{"compound": "cubic PaTlO₃", "space_group": "#221", "method": "HSE06 hybrid DFT", "electron complexity factor (HSE06)": 2.9, "me* (HSE06, lightest direction) [mₑ]": 1.37, "effective mass m* of electrons along the axis of largest mass from the HSE06 hybrid functional [mₑ]": 1.37, "HSE06 minimum direct CB1–CB2 splitting near the CBM [eV]": 0.32, "assured n-type complexity factor calculated with the HSE06 hybrid functional": 2.6, "assured m*_DOS,e (HSE06) [mₑ]": 1.34}